Calculated properties

Compound  Space group  Case  Functional  Seebeck coefficient α with DOS-proportional scattering at an n-type carrier density of 10²⁰ cm⁻³ and 600 K [μV/K]  S (p = 10²⁰ cm⁻³, T = 600 K, τ⁻¹ ∝ DOS) [μV/K]
rutile tin(IV) oxide  -  temperature: 600, doping: 20  scattering in proportion to the density of states in r2SCAN with spin-orbit coupling  -36  191
As2STe2  R-3m  temperature: 600, doping: 20  scattering in proportion to the density of states in r2SCAN with spin-orbit coupling  -17  77